Simulation summary

Compound; Symmetry; System; Method; Remark; Electron affinity [eV]; experimental value
HfTiO4; P2_12_12, No. 18; (010) facet, 7.6 Å film; HSE06; -; 3.35; -
ScSbSeTe2; -; sheet; HSE06; -; 3.99; -
InAlN2; P3m1; (11-20) surface, 5.0 Å film; PBE+D3; -; 4.36; -
Ca2SnO4; Pbam, No. 55; (100) facet, 8.6 Å film; PBEsol; -; 3.89; -
Ga2Al3Sb5; C2, No. 5; (100) facet, 14.5 Å film; PBEsol; -; 4.19; -
BaHCl; -; (100) film, about 9 Å thick, with Pb for the outermost Ba; PBE+D3; -; 2.77; -
InGaAlSb3; Cm, No. 8; (010) facet, 13.3 Å film; PBE+D3; -; 3.74; -
AlCl3; C2/m; sheet, 3 layers; HSE06@PBE; -; 1.99; -
B2AsSb; R3m; (11-20) surface, 7.0 Å film; HSE06; -; 4.41; -
BaAlSiH; P3m1, No. 156; (11-20) facet, 8.6 Å film; PBE; -; 3.31; -
BAs; P63/mmc; sheet, 1 layer; LDA; -; 4.41; -
Ga2Al3As5; R3m, No. 160; (11-20) facet, 8.1 Å film; rSCAN; -; 4.14; -
hexagonal La2O3; P-3m1, No. 164; (11-20) facet, 5.9 Å film; r2SCAN; -; 1.00; La2O3 (P-3m1): electron affinity = 1.9 eV
Zn5S2Se3; I-4m2, No. 119; (100) facet, 8.0 Å film; PBE+D4; -; 3.66; -
Mg2ZnO3; I4/mmm; (001) surface, 12.7 Å film; PBEsol; -; 2.32; -
Sn3SSe5; P31m, No. 157; sheet, 2 layers; r²SCAN+rVV10; doubtful; 5.36; -